First-principles data

Formula; Symmetry; Method; Computed minimum direct band gap [eV]; Computed energy gap including spin-orbit interaction [eV]; Computed lowest direct bandgap including spin-orbit interaction [eV]
TlPHS3; C2/m; HSE06; 3.25; 3.02; 3.23